Relaxed structures from a DFT study of these cases:
- an O vacancy with added H and F near the interface of SiO2 on Si0.75Ge0.25(001) strained to Si
- an O vacancy near the interface of SiO2 on Si0.75Ge0.25(001) strained to Si

They can include metastable forms and reference structures, such as a clean host or a free molecule. Learned potentials proposed many of the starting structures, and made any amorphous part.

A periodic cell (FGe20H7O68Si113, charge +1, net moment 1 μB), relaxed in r2SCAN:
209
Lattice="10.8886 0 0 0 10.8886 0 0.5327 0.1803 30.2467" pbc="T T T"
O 2.813 8.201 0.149
O 8.33 2.71 0.246
Si 4.405 4.119 0.613
Si 1.655 7.105 0.576
Si 3.936 9.324 0.61
Si 1.276 1.278 0.688
Si 7.249 1.567 0.743
Si 7.447 7.376 0.737
Si 9.137 9.105 0.72
Si 9.447 3.781 0.819
Si 2.815 5.418 1.836
Si 5.58 8.204 1.928
Si 2.822 0.042 1.957
Si 5.678 2.771 2.041
Si 8.318 5.526 1.953
Si 0.089 8.208 1.953
Si 8.292 10.849 2.084
Si 0.054 2.611 2.166
Si 4.202 6.779 3.241
Si 4.211 1.405 3.306
Si 1.503 4.075 3.302
Si 1.467 9.555 3.323
Si 6.998 4.151 3.375
Si 9.696 6.808 3.357
Si 6.85 9.551 3.391
Si 9.613 1.282 3.498
Si 2.866 8.172 4.649
Si 2.874 2.76 4.703
Ge 0.137 5.413 4.748
Ge 5.535 5.45 4.733
Si 8.294 8.187 4.704
Si 8.306 2.758 4.772
Ge 0.121 10.82 4.833
Ge 5.503 10.913 4.777
Ge 1.516 1.394 6.136
Si 4.195 4.078 6.138
Ge 1.53 6.831 6.117
Ge 6.942 6.839 6.134
Si 4.152 9.502 6.125
Ge 6.924 1.409 6.159
Si 9.661 4.061 6.163
Si 9.607 9.477 6.179
Si 2.87 5.443 7.531
Si 8.302 5.428 7.519
Si 5.539 8.194 7.524
Si 11.001 8.152 7.532
Si 2.84 10.87 7.53
Si 8.284 10.888 7.54
Si 11.011 2.726 7.553
Si 5.544 2.755 7.55
Si 4.181 1.373 8.867
Si 9.63 1.37 8.903
Si 1.523 4.06 8.878
Si 6.947 4.083 8.891
Si 4.194 6.833 8.896
Si 9.65 6.786 8.878
Si 1.471 9.516 8.884
Si 6.911 9.535 8.885
Si 8.292 8.166 10.219
Si 2.87 2.72 10.28
Si 8.297 2.745 10.294
Ge 5.56 5.439 10.282
Ge 11.024 5.401 10.263
Si 2.843 8.201 10.282
Ge 5.516 10.899 10.281
Ge 10.98 10.861 10.297
Ge 1.515 1.353 11.693
Ge 6.887 1.411 11.697
Si 4.209 4.062 11.678
Si 9.685 4.053 11.683
Ge 1.507 6.8 11.68
Ge 6.953 6.845 11.675
Si 9.591 9.472 11.652
Si 4.148 9.562 11.7
Si 8.362 5.456 13.021
Si 10.939 8.117 13.034
Si 5.537 8.227 13.024
Si 8.213 10.818 12.996
Si 11.031 2.699 13.084
Si 5.522 2.775 13.148
Si 2.908 5.427 13.064
Si 2.818 10.875 13.17
Si 9.612 1.237 14.286
Si 1.549 4.077 14.415
Si 7.048 4.126 14.384
Si 4.28 6.833 14.393
Si 1.422 9.377 14.415
Si 6.857 9.537 14.442
Si 4.133 1.429 14.544
Si 9.605 6.822 14.483
Si 8.362 2.668 15.653
Ge 5.918 5.706 15.741
Si 10.888 10.715 15.697
Ge 11.024 5.405 15.786
Si 2.825 8.046 15.789
Si 8.263 8.255 15.834
Ge 5.508 10.926 15.884
Si 3.017 3.002 15.956
O 1.059 0.92 16.31
Si 10.036 3.623 16.976
Si 4.381 4.569 16.966
Si 7.173 1.269 17.084
Si 3.929 9.601 17.111
H 3.487 5.717 17.219
Si 1.46 6.73 17.221
Si 9.291 9.845 17.202
O 2.299 2.678 17.444
Si 0.796 2.039 17.458
Ge 6.917 7.172 17.489
O 8.255 0.161 17.566
H 2.962 10.508 17.788
O 0.568 7.881 17.947
H 9.591 4.027 18.32
O 6.706 2.089 18.406
O 5.005 4.095 18.396
F 1.858 5.853 18.508
Si 5.322 8.568 18.623
O 9.471 9.182 18.703
O 11.193 1.233 18.77
Si 6.291 3.469 19.135
O 7.552 4.498 19.18
O 9.55 6.507 19.2
Si 10.378 7.911 19.155
Si 7.983 6.059 19.398
O 5.939 9.854 19.453
O 4.734 7.536 19.762
Si 10.909 1.278 20.362
O 5.827 3.15 20.628
O 11.069 8.232 20.578
O 9.319 1.194 20.714
O 0.641 2.661 20.877
O 4.663 0.813 21.002
O 7.716 6.372 20.978
Si 5.642 10.421 20.952
O 0.718 10.843 20.999
O 3.237 2.974 21.245
Si 4.542 7.688 21.375
Si 4.7 2.363 21.475
O 1.579 4.992 21.636
Si 10.962 9.485 21.61
O 7.045 10.881 21.576
O 3.018 7.292 21.729
Si 8.598 0.264 21.843
Si 1.761 3.374 21.789
O 4.914 9.219 21.769
O 9.383 9.737 21.888
O 5.498 6.697 22.208
Si 6.995 6.137 22.418
Si 2.322 6.089 22.558
O 6.977 4.575 22.868
O 5.198 2.544 23.008
O 0.825 9.153 22.988
O 8.731 0.994 23.271
O 1.488 2.838 23.286
O 3.475 5.26 23.339
O 7.689 6.993 23.604
O 1.34 6.693 23.684
Si 6.199 3.521 23.834
H 1.953 3.231 24.032
Si 0.666 8.074 24.177
O 10.012 7.778 24.465
Si 8.082 1.226 24.722
O 7.203 2.584 24.684
O 5.34 4.386 24.902
Si 3.915 5.135 24.877
Si 8.582 7.244 24.928
O 7.178 10.816 25.135
O 2.745 4.213 25.534
O 1.347 8.638 25.512
O 4.026 6.589 25.561
O 8.733 5.836 25.736
O 9.308 1.444 25.756
O 7.958 8.383 25.907
O 5.434 8.841 25.938
Si 6.878 9.57 26.135
H 2.817 10.626 26.073
O 0.748 2.701 26.378
Si 4.532 7.682 26.643
Si 2.138 9.463 26.652
Si 2.025 3.58 26.829
Si 10.146 2.252 26.864
O 9.352 3.629 27.215
Si 8.962 5.208 27.208
O 3.244 8.431 27.284
O 3.101 2.631 27.572
O 5.272 4.174 27.648
O 6.92 10.199 27.639
O 1.62 4.801 27.801
O 5.386 6.858 27.762
O 1.091 9.983 27.779
O 10.167 6.05 27.928
O 5.364 1.468 27.963
O 7.591 5.381 28.044
O 10.344 1.217 28.108
Si 4.555 2.838 28.236
Si 6.01 5.468 28.313
Si 6.148 0.251 28.699
Si 0.572 5.55 28.767
Si 11.011 10.787 28.787
O 9.9 9.761 29.395
O 1.375 6.753 29.496
O 5.098 10.216 29.526
H 7.695 7.323 29.55
O 7.216 0.948 29.69
O 4.407 3.129 29.83
O 10.922 4.475 29.845
H 2.332 2.399 29.943
O 5.762 5.38 29.927
O 0.934 0.344 30.115

A periodic cell (FGe20H7O68Si113, charge +2), relaxed in HSE06:
209
Lattice="10.8886 0 0 0 10.8886 0 0.5327 0.1803 30.2467" pbc="T T T"
O 2.82 8.192 0.181
O 8.325 2.714 0.276
Si 4.405 4.125 0.639
Si 1.663 7.098 0.607
Si 3.937 9.316 0.644
Si 1.28 1.271 0.716
Si 7.249 1.569 0.772
Si 7.458 7.376 0.774
Si 9.146 9.104 0.751
Si 9.444 3.779 0.85
Si 2.82 5.42 1.856
Si 5.584 8.199 1.947
Si 2.817 0.029 1.978
Si 8.32 5.522 1.977
Si 0.094 8.199 1.968
Si 5.676 2.769 2.053
Si 8.291 10.848 2.096
Si 0.053 2.605 2.182
Si 4.207 1.401 3.317
Si 1.506 4.069 3.314
Si 4.206 6.776 3.26
Si 1.466 9.544 3.344
Si 6.996 4.146 3.394
Si 9.698 6.805 3.373
Si 6.853 9.547 3.402
Si 9.613 1.275 3.514
Si 2.869 8.166 4.646
Si 2.875 2.757 4.701
Ge 0.138 5.404 4.748
Ge 5.53 5.441 4.737
Si 8.296 8.185 4.699
Si 8.309 2.752 4.768
Ge 0.118 10.813 4.833
Ge 5.5 10.905 4.774
Ge 1.515 1.391 6.135
Si 4.186 4.072 6.145
Ge 1.532 6.826 6.115
Ge 6.942 6.836 6.13
Si 4.149 9.495 6.126
Ge 6.923 1.402 6.156
Si 9.658 4.054 6.164
Si 9.604 9.47 6.18
Si 5.542 2.748 7.529
Si 11.007 2.719 7.539
Si 2.861 5.436 7.523
Si 8.299 5.423 7.501
Si 10.997 8.143 7.511
Si 5.536 8.188 7.508
Si 2.837 10.865 7.51
Si 8.281 10.877 7.523
Si 4.176 1.372 8.844
Si 9.621 1.365 8.886
Si 1.505 4.06 8.873
Si 6.945 4.073 8.87
Si 4.194 6.823 8.882
Si 9.644 6.784 8.859
Si 1.47 9.503 8.859
Si 6.911 9.524 8.871
Si 2.871 2.724 10.24
Ge 10.994 5.395 10.248
Si 2.84 8.189 10.244
Si 8.286 8.15 10.194
Ge 5.518 10.902 10.238
Si 8.293 2.743 10.264
Ge 5.559 5.423 10.251
Ge 10.97 10.842 10.252
Ge 1.5 1.355 11.629
Ge 1.5 6.791 11.649
Si 9.582 9.462 11.617
Si 4.159 9.553 11.642
Ge 6.879 1.412 11.67
Si 4.206 4.055 11.655
Si 9.644 4.056 11.679
Ge 6.966 6.805 11.66
Si 8.222 10.829 12.95
Si 11.019 2.702 13.012
Si 2.902 5.416 13.025
Si 10.917 8.098 12.985
Si 5.542 8.21 12.953
Si 5.524 2.78 13.126
Si 8.32 5.414 13.074
Si 2.815 10.867 13.066
Si 9.611 1.268 14.233
Si 4.26 6.855 14.331
Si 1.398 9.421 14.297
Si 1.539 4.049 14.354
Si 6.925 9.469 14.367
Si 4.103 1.428 14.462
Si 6.949 4.129 14.488
Si 9.617 6.804 14.47
Ge 5.31 10.671 15.647
Si 10.921 10.773 15.578
Si 8.389 2.661 15.66
Si 2.789 8.109 15.651
Ge 11.035 5.358 15.755
Ge 5.817 5.817 15.828
Si 8.277 8.217 15.821
Si 2.947 2.929 15.901
O 1.066 0.929 16.31
H 6.144 0.675 16.824
Si 4.367 4.435 16.924
Si 10.053 3.615 16.995
Si 1.689 6.589 17.036
Si 3.853 9.525 17.135
Si 9.476 9.741 17.078
Si 7.539 1.288 17.318
O 2.289 2.682 17.431
Si 0.793 2.022 17.479
Ge 6.952 7.223 17.55
F 3.006 5.54 17.609
H 2.927 10.514 17.742
O 8.427 10.884 17.673
O 5.095 3.852 18.23
H 9.567 4.039 18.317
O 1.129 7.144 18.436
O 10.081 8.936 18.359
O 7.004 2.069 18.612
Si 5.322 8.585 18.647
O 11.204 1.235 18.793
Si 6.362 3.452 19.174
O 7.531 4.563 19.182
O 9.608 6.451 19.226
Si 10.675 7.678 19.195
O 5.878 9.915 19.423
Si 8.029 6.093 19.459
O 4.75 7.55 19.775
Si 10.929 1.278 20.395
O 5.762 3.227 20.617
O 11.118 8.196 20.641
O 9.34 1.203 20.737
O 0.656 2.668 20.888
Si 5.632 10.457 20.95
O 4.674 0.858 20.992
O 7.769 6.387 21.025
O 0.729 10.827 20.996
O 3.219 2.989 21.276
Si 4.558 7.707 21.397
Si 4.685 2.396 21.498
O 7.06 10.887 21.521
O 1.589 5.016 21.646
Si 10.968 9.48 21.63
O 3.042 7.293 21.731
Si 8.603 0.257 21.849
Si 1.749 3.398 21.826
O 4.911 9.25 21.753
O 9.378 9.725 21.825
O 5.54 6.736 22.207
Si 7.022 6.158 22.467
Si 2.332 6.11 22.585
O 6.973 4.593 22.882
O 5.22 2.557 23.004
O 0.797 9.193 23.025
O 8.72 0.945 23.285
O 1.455 2.87 23.311
O 3.476 5.281 23.363
O 7.708 7.003 23.647
O 1.341 6.736 23.676
Si 6.208 3.529 23.855
H 1.885 3.261 24.078
Si 0.667 8.101 24.213
O 10.02 7.787 24.495
Si 8.087 1.216 24.745
O 7.219 2.58 24.665
O 5.328 4.372 24.909
Si 3.909 5.134 24.909
Si 8.597 7.257 24.982
O 7.175 10.823 25.167
O 2.729 4.219 25.544
O 1.368 8.66 25.527
O 4.043 6.585 25.58
O 9.324 1.456 25.746
O 8.746 5.85 25.773
O 7.972 8.407 25.934
O 5.448 8.829 25.959
H 2.834 10.634 26.114
Si 6.877 9.578 26.175
O 0.754 2.7 26.395
Si 4.543 7.676 26.671
Si 2.152 9.47 26.687
Si 10.153 2.249 26.877
Si 2.024 3.582 26.855
O 9.356 3.625 27.218
Si 8.972 5.202 27.243
O 3.253 8.425 27.295
O 3.113 2.644 27.58
O 5.288 4.168 27.668
O 6.905 10.208 27.668
O 1.614 4.796 27.823
O 5.395 6.846 27.778
O 1.094 9.977 27.801
O 5.355 1.468 28.001
O 10.175 6.038 27.959
O 10.339 1.196 28.1
O 7.598 5.376 28.064
Si 4.558 2.844 28.265
Si 6.019 5.46 28.342
Si 6.141 0.256 28.741
Si 0.578 5.541 28.805
Si 11.011 10.782 28.807
O 9.91 9.756 29.424
O 1.388 6.735 29.529
H 7.71 7.314 29.589
O 5.102 10.216 29.567
O 7.213 0.954 29.718
O 4.395 3.151 29.849
O 10.922 4.471 29.877
O 5.768 5.378 29.949
H 2.367 2.389 29.988
O 0.933 0.361 30.12

A periodic cell (FGe20H7O68Si113, charge +1, net moment 1 μB), relaxed in HSE06:
209
Lattice="10.8886 0 0 0 10.8886 0 0.5327 0.1803 30.2467" pbc="T T T"
O 2.819 8.19 0.178
O 8.324 2.712 0.274
Si 4.405 4.127 0.643
Si 1.663 7.097 0.612
Si 3.936 9.314 0.647
Si 1.28 1.27 0.72
Si 9.146 9.105 0.749
Si 7.247 1.57 0.777
Si 7.458 7.375 0.772
Si 9.444 3.776 0.851
Si 2.819 5.418 1.859
Si 5.583 8.195 1.947
Si 2.814 0.025 1.981
Si 8.319 5.52 1.977
Si 0.092 8.197 1.969
Si 5.674 2.768 2.056
Si 8.289 10.846 2.096
Si 0.05 2.602 2.183
Si 4.204 1.398 3.318
Si 1.504 4.065 3.316
Si 4.205 6.773 3.264
Si 1.464 9.541 3.348
Si 6.994 4.144 3.398
Si 9.696 6.802 3.374
Si 6.852 9.542 3.402
Si 9.61 1.271 3.517
Si 2.866 8.161 4.65
Si 2.871 2.752 4.704
Ge 0.134 5.399 4.749
Ge 5.528 5.437 4.742
Si 8.293 8.18 4.702
Si 8.303 2.745 4.772
Ge 0.115 10.809 4.838
Ge 5.495 10.898 4.77
Ge 1.511 1.387 6.141
Si 4.182 4.066 6.149
Ge 1.529 6.819 6.117
Ge 6.94 6.832 6.136
Si 4.147 9.49 6.129
Ge 6.915 1.391 6.154
Si 9.655 4.048 6.166
Si 9.601 9.464 6.183
Si 5.534 2.735 7.529
Si 11.001 2.714 7.543
Si 2.856 5.43 7.527
Si 8.297 5.416 7.505
Si 10.995 8.135 7.514
Si 5.533 8.183 7.513
Si 2.835 10.859 7.515
Si 8.272 10.868 7.524
Si 4.169 1.365 8.853
Si 9.608 1.357 8.882
Si 1.501 4.053 8.878
Si 6.94 4.057 8.864
Si 4.189 6.818 8.885
Si 9.642 6.776 8.864
Si 1.469 9.495 8.861
Si 6.908 9.515 8.88
Si 2.852 2.71 10.249
Ge 5.551 5.4 10.238
Si 8.277 8.131 10.202
Ge 10.953 10.831 10.238
Ge 5.513 10.894 10.245
Si 8.286 2.735 10.268
Ge 10.993 5.391 10.256
Si 2.844 8.191 10.252
Ge 1.471 1.334 11.626
Si 9.578 9.451 11.616
Ge 6.873 1.408 11.679
Si 4.197 4.045 11.653
Si 9.641 4.05 11.683
Ge 1.502 6.79 11.655
Ge 6.955 6.768 11.652
Si 4.161 9.552 11.659
Si 5.556 8.195 12.945
Si 8.227 10.822 12.947
Si 11.005 2.691 13.014
Si 2.908 5.416 13.03
Si 10.919 8.099 12.993
Si 5.515 2.785 13.132
Si 8.318 5.4 13.079
Si 2.814 10.876 13.069
Si 9.587 1.273 14.247
Si 1.534 4.044 14.347
Si 4.263 6.863 14.337
Si 1.409 9.419 14.303
Si 6.924 9.454 14.341
Si 4.088 1.429 14.446
Si 6.962 4.104 14.499
Si 9.619 6.797 14.476
Ge 5.16 10.519 15.439
Si 10.917 10.774 15.567
Si 8.322 2.591 15.707
Si 2.779 8.091 15.667
Ge 11.016 5.325 15.758
Ge 5.826 5.811 15.819
Si 8.288 8.237 15.811
Si 2.951 2.933 15.887
O 1.062 0.933 16.3
Si 4.393 4.412 16.913
H 6.114 0.627 17.042
Si 10.007 3.588 16.98
Si 1.685 6.55 17.025
Si 3.844 9.528 17.114
Si 9.481 9.761 17.082
Si 7.437 1.224 17.396
O 2.275 2.697 17.413
Si 0.782 2.031 17.461
Ge 6.952 7.247 17.53
F 3.016 5.521 17.608
H 2.932 10.522 17.733
O 8.471 10.895 17.717
O 5.146 3.798 18.193
H 9.562 4.036 18.311
O 10.12 8.936 18.341
O 1.142 7.107 18.438
Si 5.318 8.605 18.624
O 7.144 2.115 18.723
O 0.345 1.246 18.796
Si 6.403 3.467 19.185
O 7.523 4.624 19.211
O 9.614 6.473 19.241
Si 10.7 7.68 19.179
O 5.894 9.92 19.423
Si 8.027 6.148 19.453
O 4.763 7.568 19.772
Si 10.937 1.285 20.386
O 5.74 3.291 20.616
O 11.148 8.206 20.628
O 9.353 1.202 20.742
O 0.647 2.677 20.903
Si 5.643 10.469 20.938
O 4.704 0.886 20.98
O 7.772 6.45 21.029
O 0.742 10.84 21.001
O 3.213 2.983 21.295
Si 4.564 7.731 21.386
Si 4.695 2.421 21.487
O 7.069 10.878 21.535
O 1.598 5.025 21.644
Si 10.983 9.484 21.614
O 3.05 7.304 21.73
O 4.9 9.277 21.748
Si 8.615 0.251 21.842
Si 1.744 3.406 21.83
O 9.392 9.72 21.818
O 5.54 6.769 22.221
Si 7.027 6.195 22.458
Si 2.343 6.119 22.576
O 6.985 4.627 22.878
O 5.235 2.577 22.996
O 0.803 9.197 23.019
O 8.733 0.932 23.286
O 1.442 2.898 23.323
O 3.484 5.288 23.361
O 1.353 6.74 23.675
O 7.712 7.028 23.654
Si 6.224 3.551 23.838
H 1.891 3.288 24.079
Si 0.678 8.108 24.204
O 10.036 7.791 24.507
O 7.239 2.599 24.645
Si 8.093 1.226 24.734
O 5.343 4.384 24.905
Si 3.922 5.141 24.903
Si 8.604 7.273 24.983
O 7.171 10.844 25.174
O 2.745 4.228 25.548
O 1.385 8.669 25.517
O 4.051 6.592 25.578
O 9.327 1.464 25.742
O 8.744 5.865 25.778
O 7.985 8.428 25.935
O 5.457 8.835 25.959
H 2.844 10.643 26.122
Si 6.883 9.592 26.174
O 0.76 2.707 26.39
Si 4.551 7.681 26.669
Si 2.159 9.474 26.684
Si 10.158 2.255 26.872
Si 2.03 3.589 26.852
O 9.363 3.632 27.212
Si 8.974 5.209 27.242
O 3.261 8.431 27.294
O 3.113 2.647 27.581
O 5.289 4.17 27.667
O 6.905 10.214 27.671
O 1.613 4.8 27.82
O 5.401 6.848 27.776
O 1.094 9.976 27.793
O 5.352 1.469 28.001
O 10.176 6.043 27.961
O 10.345 1.199 28.092
O 7.599 5.372 28.065
Si 4.558 2.847 28.266
Si 6.02 5.461 28.343
Si 6.138 0.259 28.745
Si 0.578 5.541 28.807
Si 11.014 10.784 28.803
O 9.912 9.76 29.42
O 1.389 6.734 29.53
H 7.712 7.315 29.587
O 5.099 10.217 29.566
O 7.21 0.958 29.719
O 4.395 3.154 29.848
O 10.92 4.467 29.873
O 5.767 5.379 29.948
H 2.372 2.39 29.995
O 0.94 0.364 30.11

A periodic cell (FGe20H7O68Si113), relaxed in HSE06:
209
Lattice="10.8886 0 0 0 10.8886 0 0.5327 0.1803 30.2467" pbc="T T T"
O 2.826 8.191 0.182
O 8.329 2.711 0.276
Si 4.417 4.117 0.642
Si 1.672 7.092 0.615
Si 1.292 1.272 0.721
Si 3.942 9.315 0.656
Si 7.254 1.564 0.779
Si 7.466 7.381 0.785
Si 9.16 9.107 0.763
Si 9.447 3.777 0.856
Si 2.832 5.416 1.863
Si 2.824 0.03 1.99
Si 8.326 5.523 1.985
Si 0.105 8.196 1.978
Si 5.591 8.203 1.961
Si 5.683 2.765 2.062
Si 8.299 10.849 2.107
Si 0.055 2.601 2.186
Si 4.214 1.403 3.333
Si 1.511 4.068 3.322
Si 4.212 6.779 3.274
Si 7 4.149 3.405
Si 9.704 6.806 3.384
Si 1.472 9.547 3.357
Si 6.86 9.552 3.419
Si 9.617 1.28 3.53
Si 2.881 2.762 4.718
Si 2.875 8.173 4.663
Si 8.303 8.188 4.716
Si 8.313 2.759 4.784
Ge 0.145 5.41 4.761
Ge 5.538 5.446 4.753
Ge 0.127 10.819 4.849
Ge 5.511 10.914 4.794
Ge 1.534 6.838 6.133
Si 4.155 9.504 6.146
Ge 1.522 1.398 6.156
Ge 6.932 1.414 6.181
Si 4.192 4.08 6.164
Si 9.664 4.063 6.181
Ge 6.948 6.842 6.151
Si 9.611 9.477 6.196
Si 8.306 5.431 7.525
Si 2.865 5.451 7.538
Si 5.543 8.199 7.528
Si 11.004 8.158 7.537
Si 2.848 10.878 7.537
Si 8.295 10.886 7.544
Si 11.013 2.73 7.558
Si 5.549 2.762 7.557
Si 4.186 1.387 8.878
Si 9.635 1.374 8.912
Si 1.511 4.076 8.888
Si 6.952 4.087 8.905
Si 4.194 6.838 8.901
Si 9.646 6.798 8.884
Si 1.478 9.522 8.89
Si 6.917 9.54 8.89
Si 8.286 8.168 10.218
Si 8.297 2.739 10.293
Si 2.879 2.753 10.265
Ge 5.556 5.445 10.277
Ge 10.999 5.407 10.267
Si 2.852 8.211 10.274
Ge 5.534 10.917 10.271
Ge 10.995 10.873 10.294
Si 9.585 9.489 11.633
Ge 1.534 1.391 11.678
Ge 6.888 1.42 11.724
Si 4.217 4.071 11.694
Si 9.655 4.056 11.694
Ge 1.51 6.8 11.664
Ge 6.942 6.843 11.683
Si 4.174 9.576 11.68
Si 8.28 5.401 13.04
Si 10.929 8.124 12.979
Si 5.548 8.252 13.019
Si 8.227 10.826 13.004
Si 11.044 2.734 13.061
Si 2.914 5.446 13.058
Si 2.888 10.939 13.116
Si 5.519 2.788 13.179
Si 1.434 9.478 14.249
Si 9.602 1.31 14.263
Si 1.565 4.091 14.412
Si 9.568 6.798 14.38
Si 4.234 6.905 14.383
Si 6.949 4.143 14.516
Si 6.867 9.549 14.46
Si 4.176 1.441 14.608
Si 10.924 10.759 15.54
Si 8.332 2.634 15.724
Ge 10.978 5.439 15.686
Si 2.776 8.22 15.665
Si 8.248 8.157 15.76
Ge 5.725 5.769 15.858
Si 3.003 3.014 16.001
Ge 5.592 10.949 15.977
O 1.059 0.866 16.344
Si 10.062 3.64 16.913
Si 1.653 6.636 16.946
Si 9.5 9.632 16.988
H 2.683 5.592 17.098
Si 3.97 9.591 17.115
Si 7.416 1.078 17.249
Si 4.53 4.314 17.174
Si 0.763 2.022 17.438
O 2.259 2.66 17.465
Ge 6.973 7.129 17.516
O 8.456 10.752 17.55
O 5.738 3.353 17.711
H 3.053 10.49 17.867
H 9.692 4.067 18.269
O 10.104 8.87 18.303
O 1.157 7.098 18.432
F 3.982 4.871 18.575
Si 5.375 8.532 18.615
O 7.302 1.762 18.742
O 11.123 1.285 18.773
Si 6.627 3.198 19.052
Si 10.701 7.623 19.145
O 7.698 4.403 19.238
O 9.636 6.399 19.229
Si 8.068 5.983 19.406
O 5.982 9.827 19.442
O 4.779 7.532 19.773
Si 10.895 1.278 20.366
O 5.719 3.169 20.366
O 11.115 8.161 20.609
O 9.326 1.212 20.786
O 4.677 0.812 20.899
O 0.646 2.641 20.908
Si 5.654 10.419 20.918
O 0.697 10.809 20.937
O 7.752 6.352 20.964
O 3.227 2.963 21.205
Si 4.705 2.371 21.331
Si 4.576 7.696 21.373
O 1.594 4.99 21.641
Si 10.948 9.455 21.559
O 7.035 10.893 21.584
O 3.058 7.282 21.726
Si 8.597 0.222 21.845
Si 1.775 3.37 21.789
O 4.91 9.24 21.751
O 9.355 9.685 21.769
O 5.552 6.74 22.225
Si 7.038 6.148 22.407
Si 2.335 6.099 22.553
O 5.272 2.553 22.835
O 6.994 4.584 22.839
O 0.767 9.191 22.975
O 8.77 0.843 23.316
O 1.533 2.841 23.291
O 3.47 5.269 23.349
O 1.344 6.735 23.649
O 7.756 6.972 23.601
Si 6.213 3.492 23.753
H 1.964 3.262 24.039
Si 0.674 8.109 24.164
O 10.041 7.792 24.52
O 7.214 2.538 24.579
Si 8.088 1.188 24.726
O 5.317 4.287 24.843
Si 3.93 5.099 24.875
Si 8.607 7.243 24.948
O 7.161 10.818 25.191
O 2.742 4.215 25.544
O 1.4 8.692 25.463
O 4.102 6.539 25.567
O 9.3 1.467 25.755
O 8.757 5.843 25.763
O 7.953 8.382 25.904
O 5.436 8.822 25.975
Si 6.874 9.56 26.176
H 2.879 10.62 26.154
O 0.761 2.692 26.393
Si 4.546 7.644 26.662
Si 2.16 9.449 26.666
Si 2.034 3.575 26.847
Si 10.155 2.245 26.872
O 9.371 3.628 27.222
Si 8.986 5.206 27.233
O 3.232 8.368 27.269
O 3.126 2.638 27.575
O 5.312 4.155 27.657
O 6.911 10.18 27.678
O 1.62 4.782 27.824
O 5.396 6.834 27.787
O 1.086 9.949 27.773
O 5.367 1.454 27.997
O 10.191 6.04 27.951
O 10.351 1.185 28.088
O 7.612 5.38 28.056
Si 4.574 2.835 28.257
Si 6.033 5.45 28.34
Si 6.151 0.242 28.744
Si 0.587 5.534 28.805
Si 11.03 10.773 28.794
O 9.931 9.761 29.433
O 1.4 6.725 29.532
H 7.717 7.323 29.599
O 5.105 10.213 29.571
O 7.221 0.947 29.719
O 4.413 3.147 29.839
O 10.918 4.468 29.873
O 5.786 5.363 29.945
H 2.384 2.41 30.014
O 0.983 0.363 30.082
